[PET-OMat-S (machine-learned potential)] TiTaCN in R3m, Sb_Ta, 1 of 7 replaced: energy of substitution = 6.28 eV
[r2SCAN meta-GGA] TaNb2WRu2 in P4mm, Bi_Ta, 1 of 4 replaced: energy of substitution = 2.86 eV
[PET-MAD-S 1.6 (machine-learned potential)] zinc-blende Si0.5Ge0.5, Sb_Si, 1 of 16 replaced: energy of substitution = 0.66 eV
[PET-MAD-S 1.6 (machine-learned potential)] Nb2WCN2 in P3m1, Se_C, 1 of 4 replaced: energy of substitution = 3.48 eV
[PET-MAD-S 1.6 (machine-learned potential)] ZrSiC2 in P63mc, La_Zr, 1 of 8 replaced: energy of substitution = 2.81 eV
[PET-MAD-S 1.6 (machine-learned potential)] NbWTe4 in P-6m2, Sc_Nb, 1 of 4 replaced (remark: doubtful: it includes the strain energy of another functional's geometry): energy of substitution = -1.12 eV
[PBE+D3(BJ)] TiSn3Se8 in P-3m1, Bi_Sn (site 2 of 2), 1 of 9 replaced: energy of substitution = 0.89 eV
[PET-OMat-S+D3(BJ) (machine-learned potential)] layered hexagonal aluminium nitride, Ga_Al, 1 of 16 replaced: energy of substitution = 2.37 eV
[BLYP] ordered Sn0.5Ge0.5 in Cm, Sb_Ge (site 1 of 5), 1 of 15 replaced (remark: doubtful: it includes the strain energy of another functional's geometry): energy of substitution = 0.01 eV
[DFT (PBEsol)] HfTiGa2As2 in C2, Zr_Ti, 1 of 6 replaced: energy of substitution = -0.48 eV
[r2SCAN+D3(BJ)] Ba2AlTaO6 (barium aluminum tantalate) in P4/mmm, Cd_Al, 1 of 4 replaced (remark: doubtful: it includes the strain energy of another functional's geometry): energy of substitution = 5.74 eV
[MACE-MPA-0 (machine-learned potential)] PbSnSe2 in R-3m, Sb_Sn, 1 of 7 replaced: energy of substitution = 0.67 eV
[WC] Zr3Sn3N8 in R-3m, O_N (next to 3 Sn and 1 Zr), 1 of 16 replaced (remark: doubtful: it includes the strain energy of another functional's geometry): energy of substitution = -1.75 eV
[PET-OMat-S (machine-learned potential)] Ru in Fm-3m, Zn substituting for Ru, 1 in 27: energy of substitution = 0.13 eV
[r2SCAN meta-GGA] AgCuS (copper silver sulfide) in Pnma, Cl_S, 1 of 8 replaced: energy of substitution = 0.52 eV
[DFT (PBEsol)] beta-Cr2N in P-31m, C substituting for N (site 1 of 2), 1 in 9: energy of substitution = 1.21 eV
[PBE+D3(BJ)] ZnAl2SiO6 in P-3m1, Nb_Si, 1 of 4 replaced (remark: doubtful): energy of substitution = 0.12 eV
[r2SCAN meta-GGA] Ga5AlAs6 in P3m1, Zn_Ga (site 2 of 5), 1 of 15 replaced (remark: doubtful: it includes the strain energy of another functional's geometry): energy of substitution = 0.78 eV
[DFT (PBE)] Pd (palladium), Pt_Pd, 1 of 27 replaced: energy of substitution = -0.09 eV
[PET-OMat-S (machine-learned potential)] MgCdSn2P4 in I-4, In substituting for Cd, 1 in 4: energy of substitution = 0.00 eV
[DFT-LDA] ThOSe (thorium oxide selenide) in P4/nmm, Te_Se, 1 of 8 replaced (remark: doubtful: it includes the strain energy of another functional's geometry): energy of substitution = 1.24 eV
[optB88-vdW] NiSiAs in F-43m, Sn_Si, 1 of 8 replaced (remark: doubtful: it includes the strain energy of another functional's geometry): energy of substitution = 0.31 eV
[SCAN] ordered Ge0.25Si0.75 in R3, Ga_Ge (site 2 of 3), 1 of 6 replaced (remark: doubtful: it includes the strain energy of another functional's geometry): energy of substitution = 0.57 eV
[DFT (PBEsol)] VSi3C4 in P3m1, N_C (site 3 of 4), 1 of 16 replaced: energy of substitution = -1.28 eV